DFT results

Compound	Space group	Case	Method	Remark	Result	measured
WMoSe2Te2	P3m1	tungsten-site tantalum (Ta_W), 1 in every 4 substituted	DFT (PBE)	-	theoretical widest gap near the Fermi level 0.517 eV; theoretical gap between filled and empty levels 0.000 eV	-
beta-Ge3N4	P63/m	neutral N vacancy (site 1 of 2), 42-atom cell	HSEsol	-	theoretical widest gap near the Fermi level 2.060 eV; theoretical gap between filled and empty levels 0.000 eV; net spin moment of the cell 1 μB; largest spin moment on one atom 0.053 μB	-
Sr2HfZrO6	I4/m	-	revPBE	-	theoretical widest gap near the Fermi level 3.798 eV; theoretical gap between filled and empty levels 3.798 eV	-
ordered Ta1.5Nb0.5O5	Pm	neutral vacant oxygen site (Va_O) (site 2 of 10), 28-atom supercell	DFT (PBE)	doubtful: the moment doesn't fit the electron count, so bands are partly filled on this k-mesh	theoretical widest gap near the Fermi level 2.229 eV; theoretical gap between filled and empty levels 0.000 eV	-
InGaO3	R32	-	PBE0@PBE	-	theoretical widest gap near the Fermi level 3.950 eV; theoretical gap between filled and empty levels 3.950 eV	InGaO3 (β-Ga2O3 type, C2/m): band gap 3.3 eV (approximate)
ordered Hf0.5Ti0.5O2	P21212	-	DFT (PBEsol)	-	theoretical widest gap near the Fermi level 2.744 eV; theoretical gap between filled and empty levels 2.744 eV	Hf0.5Ti0.5O2 (orthorhombic, Pbcn): optical gap 3.42 eV (film, annealed, indirect allowed transition, XPS Hf:Ti 0.38:0.62, optical absorption)
ordered CdSe0.5Te0.5	P3m1	neutral vacant selenium site (Va_Se), 36-atom supercell	DFT-LDA	-	theoretical widest gap near the Fermi level 0.743 eV; theoretical gap between filled and empty levels 0.743 eV	-
ordered Ge1.5Si1.5N4	R3	-	hybrid DFT (HSE06)	-	theoretical widest gap near the Fermi level 4.679 eV; theoretical gap between filled and empty levels 4.679 eV	-